Calculated properties

According to DFT-PBE, Ca2HfZrS6 in Pmc21 (remark: doubtful: it includes the strain energy of another functional's geometry) has a mixing enthalpy with respect to Pnma CaZrS3 and Pnma CaHfS3 of 0.071 meV/atom.